First-principles data

H2* + Cl* → HCl* + H* on Al/Co-terminated CoAl(110) with a Cl precoverage of 7.7 per nm², periodic surface cell of 0.91 square nanometres; RPBE//rev-vdW-DF2 (remark: DFT didn't follow the whole path); transition-state energy relative to the separately adsorbed products: 0.93 eV
the reaction SiH4* + Cl* → SiH3* + HCl* on Mo(321) precovered with 7.2 Cl per nm², 1.11 nm² cell; RPBE//rev-vdW-DF2 (remark: the barrier may be far too high, as the path may not begin at the reactant's lowest pose; the layer rearranges into a higher form than its reference, and a lower one may exist; the path's real top is probably higher; a lower path, on which other bonds change too, may exist; only an estimate, as no saddle converged); transition-state energy relative to the separately adsorbed products: 3.20 eV